{"formula": "Pt4Si4Ti3Zr", "sg": "Pm", "case": "neutral vacant Pt site (site 3 of 4), 24-atom cell, from the pure elements", "xc": "rVV10", "remark": "doubtful: it includes the strain energy of another functional's geometry", "formation enthalpy [eV]": 2.5}
{"formula": "CeRh2Si2", "sg": "I4/mmm", "case": "Ag incorporated on the Rh sublattice, 1 in 10", "xc": "MACE-MPA-0 (machine-learned potential)", "energy of substitution [eV]": 2.1}